{"compound": "a single Al adatom at a B step (with a triangular microfacet), with Mn in every second site of its edge, of Al(111)", "method": "transition-state theory on RPBE with PBEsol's prefactor", "remark": "the same calculation in r2SCAN+rVV10 missed its lab check on barriers; the added element's arrangement is assumed; only a scale, as the barrier is under 3 kT", "terrace site-to-site jump frequency per path at 25 °C [s⁻¹]": 2.1e+12, "terrace site-to-site jump frequency per path at 100 °C [s⁻¹]": 2.1e+12, "terrace site-to-site jump frequency per path at 250 °C [s⁻¹]": 2.1e+12, "terrace site-to-site jump frequency per path at 400 °C [s⁻¹]": 2.1e+12}
{"compound": "amorphous In-Ga oxide (In:Ga = 2:1)", "system": "interstitial H (charge -1)", "method": "r2SCAN meta-GGA", "remark": "not checked against measurements; a learned potential made the glass; without the cell's charged background, about 0.2 eV higher per unit of positive charge; with the core hole its sign may differ; some sites aren't minima in HSE06; some sites include a lasting rearrangement of the glass; most sites probably have a lower form", "ΔBE(O 1s) (initial state, with defect minus without for the same atoms, mean over O at r ≤ 4 Å from the defect, 32-site average) [eV]": -0.09, "initial-state chemical shift of the O 1s binding energy (average for neighbouring O atoms up to 4 Å from the defect, relative to their own defect-free values, lower end of the range over 32 sites) [eV]": -0.26, "initial-state O 1s binding energy shift (averaged over O atoms within 4 Å of the defect, relative to the same atoms in the defect-free structure, maximum of 32 sites) [eV]": 0.12}